Calculated properties

We ran r²SCAN+rVV10 on a C atom (bonded to 2 C and O) of intact adsorbed hexafluoroacetylacetone (enol) on clean m-HfO2(001) (adsorbate coverage of 0.95 per nm²) (remark: the surface is metastable, as it has a lower form; at best metastable, as a reacted form is lower; a bond of the surface opens) and found that its shortest bond length C-C is 1.33 Å, its longest bond length C-C is 1.51 Å, its bond length C-O is 1.33 Å and its height above the adsorbate-free surface's top heavy atom is 1.7 Å.
We ran rev-vdW-DF2 on r²SCAN+rVV10 geometries on the reaction Si-C + CH3OH → Si-OCH3 + H-C of one molecule with one Si-C bond in organosilicate glass (SiCOH) with CH2 as a quarter of its bridges (modelled as Si32C16O48H32) (mean over 3 typical bonds) (remark: barely checked against measurements; the glass is a bond-switching model; probably about 0.2 eV too low, to judge by coupled cluster on molecules) and found that its transition-state energy (relative to the free gas and the empty glass) is 1.80 eV and its activation barrier (from the molecule's lowest state beside the bond) is 2.21 eV.